First-principles data

compound, system, theory, remark, "heat of reaction, ΔH, at 298 K [kJ mol⁻¹]", entropy of reaction at 298 K and 1 bar [J/(mol K)]
gas-phase reaction Al(acac)Cl2 → AlCl2 + acac, acac: acetylacetonate, PBE0-D3(BJ), not checked against measurements, 569.3, 216